Simulation summary

Task: estimate the r2SCAN+D3(BJ)-ATM result for K2CdZrO4 (I-4).
Answer: static permittivity 9.2

Task: estimate the DFT-HSE06 result for CaCuGaAl2 (I4mm).
Answer: density of states within about 0.2 eV of the Fermi level 0.323 states/eV per atom

Task: estimate the DFT-HSE06 result for PbSi4O9 (C2).
Answer: computed smallest direct gap 4.965 eV

Task: estimate the DFT-HSE06 result for Mo8NbW (P-1) (on the lattice of Mo8CrW).
Answer: computed band gap 0.00 eV

Task: estimate the optB88-vdW result for ordered Mg0.25Cd0.25Zn0.5S (Cm).
Answer: volume 22.6 Å³ per atom

Q: What does TM give for WRu3 (Pm-3m) (remark: doubtful: it includes the strain energy of another functional's geometry)?
A: The energy of formation is -0.01 eV per atom.

Q: What does DFT (LDA) give for TaMnFeSn (F-43m)?
A: The volume is 13.6 Å³ per atom.

Task: estimate the PET-OMat-S (machine-learned potential) result for ordered Hf0.5Ti0.5W2 (F-43m).
Answer: highest zone-centre vibration of the computed cell 280.2 cm⁻¹

Task: estimate the DFT-PBEsol result for AuAg4In3 (P-6m2).
Answer: volume 19.6 Å³ per atom

Task: estimate the DFT-r2SCAN result for TiPdGe (P-62m) (+2.4% biaxial strain in the (0001) plane).
Answer: strain normal to the (0001) plane -3.224 %

Q: What does DFT-PBEsol give for MnNiO2 (Cmmm) (at 4 GPa) (remark: without LO-TO splitting)?
A: The top optical phonon is 463 cm⁻¹.

Q: What does DFT-PBEsol give for MgScRh (P-62m)?
A: The resistivity at 300 K is 54.2 μΩ cm.